First-principles data

formula & space group & case & method & remark & result \\
\hline
ZrHfO₄ & Pc, #7 & Ga–N complex (Ga_Hf–N_O), alloy with ordered site occupancies, energetically preferred defect structure taken separately for each charge & DD-r²SCAN & not checked against measurements & ΔV_rel (q = +1, E_F = E_V) 3.1 Å³; trace of the relaxation volume tensor for q = +1, E_F at the CBM 5.3 Å³ \\
zinc-blende ZnS & - & B interstitial (Bᵢ), in the most stable geometry along its diffusion pathway & GGA-PBEsol & a rival form or path lies close; not checked against measurements & ΔV_rel (q = +3, E_F = E_V) 38.8 Å³; trace of the relaxation volume tensor for q = +3, E_F at the CBM 65.0 Å³ \\
θ-Al₂O₃ & C2/m, #12 & He interstitial (Heᵢ), in the most stable geometry along its diffusion pathway & GGA-PBEsol & not checked against measurements & V_rel (q = 0) 4.7 Å³ \\
polar orthorhombic HfO₂ & Pca2₁, #29 & Al–Ta complex (Al_Hf–Ta_Hf), lowest-energy configuration for each charge state & DD-r²SCAN & not checked against measurements & ΔV_rel (q = +1, E_F = E_V) -5.9 Å³; trace of the relaxation volume tensor for q = +1, E_F at the CBM -4.1 Å³ \\
cubic WN & Pm-3m, #221 & S interstitial (Sᵢ), lowest-energy site, S kicks out N and occupies its site, S coordinated by 4 W and 8 N, host N displaced off-lattice & r²SCAN & rough, from a coarse k-mesh & Ω_rel 14.1 Å³ \\
rhombohedral perovskite AlLaO₃ & - & Ca–F complex (Ca_La–F_O), lowest-energy configuration for each charge state & r²SCAN & rough, as the host's stress is far from linear; depends on the cell's size; not checked against measurements & V_rel (q = 0) -1.9 Å³; formation energy sensitivity to equibiaxial tensile strain in the (001) plane for the defect with charge 0, ∂E_form/∂ε 180 meV/%; strain sensitivity of the defect formation energy under [100] uniaxial tensile stress, signed minimum over orientations (q = 0) 38 meV/%; strain derivative of the defect formation energy for uniaxial stress along [100] (tensile strain positive), charge state 0, maximum over defect orientations 45 meV/% \\
hexagonal La2O3 & P-3m1 & Y on La's site next to interstitial O, in its lowest form at each charge & HSE & not checked against measurements & ΔV_rel (q = -2, E_F = E_V) 18.6 Å³; trace of the relaxation volume tensor for q = -2, E_F at the CBM 16.9 Å³; gradient of formation energy against tensile biaxial strain, (001) plane, charge -2, p-type limit (E_F at VBM) -113 meV/%; lowest slope of formation energy vs. tensile strain among defect orientations, uniaxial stress along [100], charge -2, Fermi level at the valence band maximum -27 meV/%; maximum strain derivative of the defect formation energy over orientations, uniaxial tension along [100], charge state -2, Fermi level at the VBM -7 meV/% \\
wurtzite GaN & P63mc & Fe on Ga's site next to interstitial Li, in its lowest form at each charge & DD-r²SCAN & not checked against measurements & ΔV_rel (q = +1, E_F = E_V) 5.9 Å³; trace of the relaxation volume tensor for q = +1, E_F at the CBM 12.0 Å³; gradient of formation energy against tensile biaxial strain, (001) plane, charge +1, p-type limit (E_F at VBM) -158 meV/%; lowest slope of formation energy vs. tensile strain among defect orientations, uniaxial stress along [100], charge +1, Fermi level at the valence band maximum -54 meV/%; maximum strain derivative of the defect formation energy over orientations, uniaxial tension along [100], charge state +1, Fermi level at the VBM -51 meV/% \\
tetragonal Al₃Ru₂ & I4/mmm, #139 & Va_Ru migration, host-atom diffusion & r²SCAN & - & relaxation volume in the lowest-energy state -1.4 Å³; relaxation volume at the saddle point 3.6 Å³ \\
baddeleyite (ZrO₂) & - & La–H complex (La_Zr–Hᵢ), lowest-energy configuration for each charge state & HSE & not checked against measurements & ΔV_rel (q = -2, E_F = E_V) 13.7 Å³; trace of the relaxation volume tensor for q = -2, E_F at the CBM 14.9 Å³; gradient of formation energy against tensile biaxial strain, (001) plane, charge -2, p-type limit (E_F at VBM) -276 meV/%; formation energy change per unit tensile strain under [100] uniaxial stress, q = -2, E_F at the valence band maximum -111 meV/% \\
cubic C & Fd-3m, #227 & Al–Ge complex (Al_C–Ge_C), lowest-energy configuration for each charge state & DD-r²SCAN & - & ΔV_rel (q = +1, E_F = E_V) 17.3 Å³; trace of the relaxation volume tensor for q = +1, E_F at the CBM 18.2 Å³; gradient of formation energy against tensile biaxial strain, (001) plane, charge +1, p-type limit (E_F at VBM) -905 meV/%; lowest slope of formation energy vs. tensile strain among defect orientations, uniaxial stress along [110], charge +1, Fermi level at the valence band maximum -604 meV/%; maximum strain derivative of the defect formation energy over orientations, uniaxial tension along [110], charge state +1, Fermi level at the VBM -292 meV/% \\
cubic Sc₂O₃ & - & Zr interstitial (Zrᵢ), in the most stable geometry along its diffusion pathway & r²SCAN & not checked against measurements & ΔV_rel (q = +4, E_F = E_V) 16.8 Å³; trace of the relaxation volume tensor for q = +4, E_F at the CBM 22.1 Å³ \\
cubic BAs & F-43m, #216 & Ti-for-B substitution (Ti_B), lowest-energy configuration for each charge state & DD-r²SCAN & not checked against measurements & ΔV_rel (q = -1, E_F = E_V) 20.8 Å³; trace of the relaxation volume tensor for q = -1, E_F at the CBM 21.8 Å³; gradient of formation energy against tensile biaxial strain, (001) plane, charge -1, p-type limit (E_F at VBM) -290 meV/%; formation energy change per unit tensile strain under [110] uniaxial stress, q = -1, E_F at the valence band maximum -142 meV/% \\
4H-SiC & P63mc & Be on Si's site next to O on C's site, in its lowest form at each charge & r²SCAN & not checked against measurements & V_rel (q = 0) -2.7 Å³; formation energy sensitivity to equibiaxial tensile strain in the (001) plane for the defect with charge 0, ∂E_form/∂ε 38 meV/%; strain sensitivity of the defect formation energy under [100] uniaxial tensile stress, signed minimum over orientations (q = 0) -7 meV/%; strain derivative of the defect formation energy for uniaxial stress along [100] (tensile strain positive), charge state 0, maximum over defect orientations 60 meV/% \\
orthorhombic NiSi & Pnma, #62 & I interstitial (Iᵢ), preferred site: substitutional I_Si with a Si_Ni antisite and an off-lattice Ni, nearest neighbours of I: 5 Ni, 3 Si & r²SCAN & rough, from a coarse k-mesh & Ω_rel 32.2 Å³ \\
Ge & - & N–vacancy complex (N_Ge–Va_Ge), lowest-energy configuration for each charge state & HSE & - & V_rel (q = 0) -34.2 Å³; (dE_f/dε_∥)_min over orientations, (001) biaxial strain, tension positive, q = 0 169 meV/%; maximum dE_f/dε over defect orientations for biaxial tensile strain in the (001) plane, charge state 0 264 meV/%; strain sensitivity of the defect formation energy under [110] uniaxial tensile stress, signed minimum over orientations (q = 0) 7 meV/%; strain derivative of the defect formation energy for uniaxial stress along [110] (tensile strain positive), charge state 0, maximum over defect orientations 251 meV/% \\